AlNi in #221, vacancy-assisted cobalt migration, substitutional on the Al site, paired with V_Al by PBEsol on r²SCAN geometries → Co magnetic moment at the saddle point 0.0 μB
wurtzite GaN:Ti with 12.5% cation-site substitution and 4.17% of cation sites vacant for charge compensation, zero stress, single Ga40Ti6N48 SQS, monodomain state by r²SCAN (remark: not checked against measurements) → elastic constant C11 314 GPa, elastic constant C12 126 GPa, elastic constant C13 98 GPa, elastic constant C33 318 GPa, elastic constant C44 83 GPa
Ruddlesden–Popper Zr2Ba3O7 by HSE06 on r²SCAN+rVV10 geometries (remark: functionals give different space groups) → calculated band gap E_g 4.7 eV
4H-SiC in #186, Mo_C center, 4H polytype, hexagonal C site, charge state +2, Mo relaxed off-center, resembling a vacancy-interstitial pair by PBEsol (remark: from a small supercell, whose images affect the defect strongly) → Mo self-force constant along the softest principal axis 19.9 eV/Å², on-site IFC of Mo (intermediate axis) 37.5 eV/Å², Mo self-force constant along the stiffest principal axis 38.1 eV/Å²
gas-phase reaction of RhH(CO)3 with H2 giving the oxidative-addition product RhH3(CO)3 by ωB97X-D3(BJ) → cleaved H-H bond distance in the product 1.98 Å, MBO(H···H) in the product, broken bond 0.03, new Rh–H bond length in the product 1.57 Å, Mayer bond order (MBO) of the newly formed Rh–H bond in the product 0.84, Hirshfeld partial charge on Rh in the reaction product 0.18 e
NiLuB4 in #55, r²SCAN geometry, c < a < b setting by HSE06 + Boltzmann transport with a constant relaxation time (remark: the same calculation in r2SCAN missed its lab check on Hall coefficients for a constant mean free path; the mean Hall coefficient's sign depends on the scattering that is assumed; so anisotropic that a polycrystal's value can lie far from the mean) → low-field ordinary Hall constant at 295 K for a field applied along the a direction (positive if hole-like) 1.04 ×10⁻¹⁰ m³/C, weak-field ordinary Hall coefficient at 295 K with the magnetic field along the b axis 0.314 ×10⁻¹⁰ m³/C, low-field ordinary Hall coefficient R_H at 295 K for B ∥ c 4.34 ×10⁻¹⁰ m³/C, ordinary ⟨R_H⟩ (295 K, B → 0, orientation average) 1.90 ×10⁻¹⁰ m³/C
amorphous 3:2:1 indium-gallium-zinc oxide, O atom (bonded to 4 In at 2.10 to 2.26 Å), pristine, quenched model 2 by r²SCAN with semicore states (remark: such values missed their lab check; a learned potential made the glass) → ¹⁷O quadrupolar coupling constant C_Q 2.67 MHz
clean TiN(100) slab, surface N atom (bonded to 5 Ti, and to Si of the adsorbate; 0.3 Å above the adsorbate-free surface's top heavy atom) beside intact adsorbed Si2Cl6, 0.86 nm⁻² coverage by RPBE ΔSCF on r²SCAN+rVV10 geometries (remark: its lab check passed, but had no case like this; partly dissociated, with a bond stretched by over 18%) → N 1s core-level binding energy (CLBE, Fermi-level reference, aligned to one measured peak) 397.26 eV, ΔE_B(N 1s) relative to the substrate line 0.04 eV
β-Si3N4, V_N center, charge +1, on the N site with 3 Si at 1.73 Å, atom: N with 3 Si at 1.72 to 1.75 Å, 2.8 Å from the defect by r²SCAN ΔSCF (remark: such values missed their lab check) → N 1s BE shift referenced to the same crystallographic site in the pristine host 0.60 eV, N 1s core-level shift with respect to the site-averaged pristine bulk value 0.70 eV, N 1s BE shift due to initial-state effects, relative to the same lattice site in the pristine bulk 0.85 eV, final-state contribution to the N 1s core-level shift relative to the same site in the perfect crystal -0.25 eV
m-HfO2, (H_i–Y_Hf) defect complex, charge 0, atom: Y with 7 O at 2.15 to 2.35 Å and 1 H at 2.71 Å, part of the defect by HSE06 ΔSCF on r²SCAN geometries (remark: such values missed their lab check, which had only other elements) → Y 3d XPS chemical shift vs. Y on the Hf site (q = -1) 0.45 eV
single gas-phase pair of neutral Mg and Ca atoms, lowest electronic state found, classical scattering, repulsive part of the potential, vs. center-of-mass energy by scalar-relativistic MP2 (remark: not checked against measurements; less sure, as one determinant describes the pair poorly) → diffusion cross section at 100 eV 3.27 Å², diffusion cross section at 300 eV 1.63 Å², diffusion cross section at 1000 eV 0.722 Å², diffusion cross section at 3000 eV 0.305 Å²
AlAu in #11 by PBEsol + Boltzmann transport (remark: the same calculation in r2SCAN missed its lab check) → intrinsic (phonon) resistivity ρ_xx along a at 673 K 37.4 micro-ohm cm, yy component of the phonon-limited resistivity tensor at T = 673 K, b direction 30.5 micro-ohm cm, ρ_zz at 673 K (phonon-limited) 17.0 micro-ohm cm, electron–phonon-limited resistivity ρ_xz(673 K) 2.40 micro-ohm cm, direction-averaged phonon-limited resistivity at 673 K 25.2 micro-ohm cm